{"formula": "freestanding ZrO2 membrane with (101) faces and 8 cation layers, derived from the polar oIII polymorph (Pca2_1)", "case": "bulk P along [001], 3 surface oxygen per face per 37 Å² cell replaced, each by 2 fluorine atoms", "xc": "r2SCAN+rVV10", "remark": "the same calculation in HSE06 missed its lab check; it may have no barrier to the lower form; only metastable; the k-mesh can miss a band edge", "ionisation potential from the bulk valence band maximum at the positively polarised face [eV]": 8.85, "ionisation potential from the bulk valence band maximum at the negatively polarised face [eV]": 9.89}
{"formula": "a-InGaZnO (In:Ga:Zn = 1:1:2)", "case": "Zn atom (bonded to 4 O; to 3 O without the defect; 3.18 Å from the defect) at an O vacancy (charge 0; the missing O was bonded to 2 Ga and 1 Zn; nearest metals Ga at 1.4 Å, Ga at 1.4 Å, Zn at 2.1 Å, In at 3.1 Å and Zn at 3.2 Å)", "xc": "HSE06 on r2SCAN geometries", "remark": "such values missed their lab check; a learned potential made the glass", "⁶⁷Zn NMR quadrupolar coupling parameter C_Q [MHz]": -32.2}
{"formula": "coincidence interface of Ru(0001) with β-Si3N4(0001)", "case": "25:3 lattice match, 30° rotation, strains of 2.6% and 2.6% in Si3N4", "xc": "r²SCAN", "remark": "an idealized interface", "d_min(Ru-N) across the interface [Å]": 2.09, "d_min(Ru-Si) across the interface [Å]": 2.30}
{"formula": "a parallel bilayer of WS2 midway between AbA BcB and AbA CaC stacking", "case": "sites lettered from the bottom, anions in capitals, in an applied vertical field D/ε0, positive upward, atoms held fixed", "xc": "rev-vdW-DF2", "remark": "not checked against measurements", "energy relative to AbA BcB stacking under an applied field of -2 V/nm [meV per unit cell]": 15.91, "energy relative to AbA BcB stacking under an applied field of -1 V/nm [meV per unit cell]": 15.63, "energy relative to AbA BcB stacking under an applied field of -0.4 V/nm [meV per unit cell]": 15.45, "energy relative to AbA BcB stacking under an applied field of 0 V/nm [meV per unit cell]": 15.34, "energy relative to AbA BcB stacking under an applied field of 0.4 V/nm [meV per unit cell]": 15.22, "energy relative to AbA BcB stacking under an applied field of 1 V/nm [meV per unit cell]": 15.04}
{"formula": "ruthenium (Ru)", "sg": "#194", "case": "tensile axis ∥ [0001], all other σij = 0", "xc": "RPBE", "remark": "not checked against measurements; in r2SCAN an instability sets in before the peak", "engineering strain at the peak of the tensile stress–strain curve [%]": 17.5}
{"formula": "surface reaction CH3CH2CH3* → CH3CH2CH2* + H* on the Si-terminated IrSi(011) surface (axes b < a < c)", "xc": "rev-vdW-DF2", "remark": "not checked against measurements", "ΔEr (each adsorbed species calculated separately) [eV]": -0.43}
{"formula": "monoclinic (P21/c) Hf0.5Zr0.5O2 with uncompensated vacancies on 1.56% of the O sites", "case": "clamped to the polar phase's (111) plane at -2% biaxial strain, in its own lowest orientation, one quasi-random Hf16Zr16O63 cell", "xc": "PBEsol", "remark": "not checked against measurements; the monoclinic phase is strongly distorted", "pseudocubic lattice parameter, shortest axis [Å]": 5.036, "intermediate edge length of the pseudocubic cell [Å]": 5.155, "long-axis lattice parameter of the pseudocubic cell [Å]": 5.345}
{"formula": "aqueous cleavage of the Si-O bond of Si-OH at a corner of the cube Si8O12, whose other corners bear H (a cluster model of SiO2) by HF with H3O⁺", "case": "1 M pre-complexed etchant, +3 explicit H2O, associative route", "xc": "LC-ωPBE-D3(BJ)/SMD//B3LYP-D4", "remark": "this method missed its lab check", "ΔG(separated reactants → reactant complex) at 25 °C [kJ mol⁻¹]": 23.4, "G(TS1) − ΣG(isolated reactants) at 25 °C (Si–F bond formation and 2 H transfers) [kJ mol⁻¹]": 71.5, "free energy of intermediate 1 (adduct) at 25 °C with respect to the separated reactants [kJ mol⁻¹]": 46.5, "ΔG of the second intermediate vs. separated reactants (adduct, 25 °C) [kJ mol⁻¹]": 29.8, "Gibbs free energy of TS3 (Si-O bond cleavage) relative to the separated reactants at 25 °C [kJ mol⁻¹]": 61.5, "ΔGPC relative to isolated reactants (T = 25 °C) [kJ mol⁻¹]": 13.6}
{"formula": "O_i defect in amorphous In-Zn oxide, cation ratio In:Zn = 1:2", "case": "average over sites", "xc": "HISS", "remark": "a learned potential made the glass; not checked against measurements, and a related check on crystals missed", "(0/-2) thermodynamic transition level below the conduction band edge [eV]": 1.06, "(0/-2) thermodynamic transition level above the valence band edge [eV]": 1.89}
{"formula": "clean TiN(100)", "case": "inhibitor layer of trichloro(propyl)silane (bound by Si(nPr)Cl3 → SiC3H7Cl2* + Cl*), A = 1.78 nm² per cell", "xc": "r2SCAN+rVV10", "remark": "this method missed its lab check on layers' densities and losses; its electronic state is in doubt", "saturated surface coverage, with filling stopped when sites run out or the energy gain per further molecule is more than 0.6 eV below that of the first [molecules per nm²]": 1.7}
{"formula": "AlH(CH3)2 adspecies on the Al termination of Al3Ti(110)", "xc": "RPBE//rev-vdW-DF2", "remark": "the same calculation in rev-vdW-DF2 missed its lab check; some starts fell apart, so it may be short-lived", "ΔE_ads (negative for stable adsorption) [eV]": -0.81, "formation energy relative to Al(s), CH4(g) and H2(g) [eV]": 1.01}
{"formula": "bond-breaking step that turns adsorbed Rh(CH2CHCH2)(CO)2 into adsorbed Rh(CH2CHCH)(CO)2 plus hydrogen adatom on Al/Rh-terminated RhAl(110)", "xc": "RPBE//rev-vdW-DF2", "remark": "this method puts whole depositions too far uphill", "ΔEr (each adsorbed species calculated separately) [eV]": 0.26}
{"formula": "Ga0.75Sc0.25N (wurtzite), La content 8.33% of cation sites", "case": "no applied stress, one SQS realization with cell contents Ga32Sc12La4N48", "xc": "r2SCAN+rVV10", "mean in-plane Born effective charge of Ga (plane normal to c) [e]": 2.72, "mean BEC of Ga along c [e]": 2.80, "mean in-plane Born effective charge of La (plane normal to c) [e]": 3.83, "mean BEC of La along c [e]": 4.00, "mean in-plane Born effective charge of Sc (plane normal to c) [e]": 3.09, "mean BEC of Sc along c [e]": 3.38}
{"formula": "diamond-cubic Ge", "sg": "Fd-3m", "case": "vacancy of Ge, net spin 0 μB at charge 0 and 1 μB at charge -1", "xc": "HISS", "remark": "the spin is unsure", "mass-weighted structural difference ΔQ = (Σ mi ΔR_i²)^½ between charge states 0 and -1 [amu^½ Å]": 2.84, "largest atom displacement on changing charge state, 0/-1 [Å]": 0.12}
{"formula": "TiN(001)/amorphous HfO2/TiN(001)", "case": "N atom (bonded to 5 Ti at 2.11 to 2.23 Å and 1 Hf at 2.13 Å; in the electrode's outer plane) in a stack", "xc": "PBEsol ΔSCF on r2SCAN geometries", "remark": "atoms' shifts narrowly missed their lab check; one small model of the interface; the stack has a lower, rebuilt form", "N 1s core-level binding energy referenced to EF and calibrated against one experimental peak [eV]": 397.52, "N 1s core-level shift relative to the mean binding energy inside the electrode [eV]": 0.16, "ΔEB(N 1s, initial state) relative to the electrode interior mean [eV]": 0.06, "N 1s final-state shift (screening part only) relative to the electrode-interior mean [eV]": 0.10}
{"formula": "the reaction AlH3(N(CH3)3)(g) + IrF6(g) → Ir(s) + AlF3(g) + N(CH3)3(g) + 3 HF(g)", "xc": "ωB97M(2) with measured sublimation enthalpies", "remark": "the same calculation in ωB97M-V missed its lab check", "298 K reaction enthalpy [eV]": -10.71}
{"formula": "quartz (silica)", "sg": "#154", "case": "As_Si-O_i pair, charge -1, atom: Si with 5 O at 1.67 to 1.87 Å, 1.7 Å from the defect", "xc": "PBEsol ΔSCF on r2SCAN geometries", "remark": "such values missed their lab check; the frozen core may make Si's shifts 10 to 20% too large", "Si 2p core-level shift relative to the perfect crystal [eV]": -1.54}
{"formula": "V_O near the SiO2/4H-SiC(11-20) interface", "case": "within a-SiO2, 1.7 Å beyond interface 2, first shell of 2 Si", "xc": "HSE06", "remark": "one site in one model; the defect moves or rebonds away from this site; this method missed its lab check", "+2/0 trap level above the valence band edge of 4H-SiC [eV]": 1.09, "energy of the 4H-SiC CBM above the +2/0 transition level [eV]": 2.04, "trap energy ET − EV for the +2/0 transition, with respect to the a-SiO2 valence band [eV]": 3.24, "EC − Et (+2/0, a-SiO2) [eV]": 4.24}
{"formula": "dissociation of adsorbed SiCl3I into adsorbed SiCl2I and adsorbed Cl on the Si-terminated (021) surface of C49-TiSi2 (indexed with a < c < b)", "xc": "harmonic transition-state theory on r2SCAN+rVV10//rev-vdW-DF2", "remark": "the same calculation in rev-vdW-DF2 missed its lab check on barriers; the surface itself rearranges; a bond is so stretched that an adsorbate may be little more than its pieces", "common logarithm of the rate constant of the back reaction in s⁻¹ per site, at 300 °C and unit coverages": -5.4}
{"formula": "copper (Cu)", "sg": "#225", "case": "diffusion of interstitial F, highest saddle point along the three-dimensional migration path, F with 4 Cu in its first coordination shell", "xc": "r²SCAN", "remark": "rough, from a coarse k-mesh", "trace of the relaxation volume tensor [Å³]": 16.7}
{"formula": "Hf5 Ni1 Sn3", "sg": "#193", "case": "r2SCAN-relaxed structure", "xc": "HSE06 + Boltzmann transport with a constant mean free path", "remark": "not checked against measurements", "relative resistivity change in a transverse magnetic field (orbital effect, averaged over three axes, B times mean free path of 100 T nm) [%]": 3.8, "relative resistivity change in a transverse magnetic field (orbital effect, averaged over three axes, B times mean free path of 1000 T nm) [%]": 87, "longitudinal orbital MR (three-axis average, field × mean free path = 100 T nm) [%]": 1.9, "longitudinal orbital MR (three-axis average, field × mean free path = 1000 T nm) [%]": 33}
{"formula": "reaction Ru(chd)(CO)3(g) → Ru(s) + 11/2 C(s) + 3/2 CO2(g) + 2 CH4(g)", "case": "chd: 1,3-cyclohexadiene", "xc": "RPBE//rev-vdW-DF2", "remark": "this method missed its lab check, putting depositions too far uphill", "reaction energy (electronic) [eV]": -2.92, "thermodynamic driving force as ΔG of reaction at 200 °C, each gas at 1 bar [eV]": -4.29, "thermodynamic driving force as ΔG of reaction at 300 °C, each gas at 1 bar [eV]": -4.55, "thermodynamic driving force as ΔG of reaction at 400 °C, each gas at 1 bar [eV]": -4.81}
{"formula": "Cl1 H1 Lu1", "sg": "#166", "case": "r2SCAN-relaxed structure", "xc": "LAK + Boltzmann transport with a constant relaxation time", "remark": "the same calculation in r2SCAN missed its lab check on Hall coefficients for a constant mean free path; without dispersion, so weakly bound layers or chains may lie too far apart; a component's sign depends on the scattering that is assumed; so anisotropic that a polycrystal's value can lie far from the mean", "weak-field ordinary Hall coefficient at 295 K with the magnetic field along the a axis [×10⁻¹⁰ m³/C]": -40.9, "ordinary part of the weak-field Hall coefficient at 295 K for H//c (RH < 0 if electron-like) [×10⁻¹⁰ m³/C]": 64.2, "directional mean of the ordinary Hall coefficient for ωcτ ≪ 1 at 295 K (RH < 0 for electrons) [×10⁻¹⁰ m³/C]": -5.84}
{"formula": "ordered Ga0.125Al0.875N", "sg": "#8", "case": "Ti_i center, alloy with an ordered atomic arrangement", "xc": "HSE06", "nearest-neighbour Ti–N distance, charge state +4 [Å]": 1.79, "nearest-neighbour Ti–N distance, charge state +3 [Å]": 1.83, "nearest-neighbour Ti–N distance, charge state +2 [Å]": 2.01, "nearest-neighbour Ti–N distance, charge state +1 [Å]": 2.12, "nearest-neighbour Ti–Ga distance, charge state 0 [Å]": 2.23, "nearest-neighbour Ti–Ga distance, charge state -2 [Å]": 2.05}
{"formula": "aqueous conversion of [AlF3(OH)(H2O)]⁻ (trigonal bipyramidal, singlet) to [AlF3(OH)]⁻ (tetrahedral, singlet)", "case": "equation balanced using liquid H2O", "xc": "ωB97M-V/SMD//B3LYP-D4 with 12 explicit outer waters and a learned potential's vibrations", "remark": "not checked against measurements; unsure by about 10 kJ/mol", "ΔG⦵ at 25 °C [kJ mol⁻¹]": 10.0}
{"formula": "Hf0.5Zr0.5O2 with the monoclinic P21/c structure, Sr acceptors on 3.12% of the cation sublattice, O-site vacancies (1.56%) providing charge compensation", "case": "polar-phase (111) in-plane lattice, ε∥ = +2%, this phase in its lowest-energy epitaxial orientation, single quasirandom Zr16Hf15SrO63 supercell", "xc": "r2SCAN+rVV10", "remark": "not checked against measurements", "computed band gap Eg (counting any defect levels) [eV]": 4.08}
{"formula": "amorphous In-Ga-Zn oxide (In:Ga:Zn = 4:1:1)", "case": "hydroxyl's O at interstitial H (charge -1; with two electrons trapped on metals)", "xc": "LAK ΔSCF on r2SCAN geometries", "remark": "a learned potential made the glass; without the cell's charged background, about 0.2 eV higher per unit of positive charge; some sites may ionize in a larger cell; some sites aren't minima in HSE06; some sites include a lasting rearrangement of the glass; most sites are probably less stable than at charge +1", "average O 1s binding energy shift of 16 sites with respect to the O average in the defect-free film [eV]": 1.20, "ΔBE(O 1s) relative to the O mean in the defect-free film (min of 16 sites) [eV]": 0.53, "maximum ΔEB(O 1s) over 16 sites, referenced to the mean for O in the defect-free film [eV]": 2.18, "O 1s BE shift vs. the defect-free film's O mean (average of the 3 sites with 2 In as bonded neighbors) [eV]": 1.26, "mean O 1s binding-energy shift of the 3 sites coordinated by 2 In and 1 Zn, referenced to the mean for O in the defect-free film [eV]": 0.72, "O 1s BE shift vs. the defect-free film's O mean (average of the 4 sites with 3 In as bonded neighbors) [eV]": 1.38}
{"formula": "a-InGaZnO (In:Ga:Zn = 2:1:2)", "case": "metal with a share of the trapped electrons at an O vacancy (charge 0)", "xc": "r²SCAN", "remark": "such values missed their lab check; a learned potential made the glass; some sites may ionize in a larger cell", "site-averaged magnitude of the ⁶⁷Zn NMR quadrupolar coupling C_Q (7 such Zn sites) [MHz]": 22.6, "⁶⁷Zn C_Q magnitude (min of 7 Zn sites) [MHz]": 14.9, "greatest magnitude of C_Q = e²qQ/h for ⁶⁷Zn among 7 sites where the species is Zn [MHz]": 36.5, "spread (1 s.d.) in the absolute value of the nuclear quadrupole coupling constant C_Q of ⁶⁷Zn among 7 sites where the atom is zinc [MHz]": 7.3, "mean absolute ⁷¹Ga quadrupolar coupling constant C_Q over 11 sites where that atom is Ga [MHz]": 19.0, "⁷¹Ga QCC magnitude (C_Q), min. of 11 sites where the metal is Ga [MHz]": 12.1}
{"formula": "atomic Cl adsorbed on Ni/Si-terminated NiSi(010) (axes b < a < c)", "xc": "optB88-vdW//rev-vdW-DF2", "remark": "the same calculation in rev-vdW-DF2 missed its lab check", "ΔE_ads (negative for stable adsorption) [eV]": -3.59, "E_form using HCl gas and H2 gas as references [eV]": -1.38}
{"formula": "gaseous PbCl3", "case": "name: lead trichloride", "xc": "B2GP-PLYP-D3(BJ)//ωB97X-D3(BJ)", "remark": "not checked against measurements", "vertical ionization energy [eV]": 10.03, "AIE [eV]": 9.29, "vertical EA [eV]": 4.24, "electron affinity (adiabatic) [eV]": 4.86, "anion vertical detachment energy [eV]": 5.15}
{"formula": "GaF3(01-12) surface with one added formula unit of GaF3", "case": "reaction Ga(hfac)2* + F* + Hhfac(g) → Ga(hfac)3* + HF(g) at the added Ga atom (originally bonded to 6 F), surface area of 2.01 nm² per cell", "xc": "r2SCAN+rVV10", "remark": "not checked against measurements; a state may be metastable", "reaction energy for uptake of the ligand [eV]": 0.05}
{"formula": "Si substituting for one Rh atom at a depth of 2.2 Å in Rh(111)", "xc": "r2SCAN+rVV10 on rescaled rev-vdW-DF2 geometries", "remark": "the same calculation in rev-vdW-DF2 missed its lab check on pure metals; the slab may have a lower magnetic state", "E_f(Si_Rh) with respect to solid Si and Rh [eV]": -1.68, "energy change on moving the impurity to this site from an equivalent site 4.3 Å below the surface [eV]": -0.44}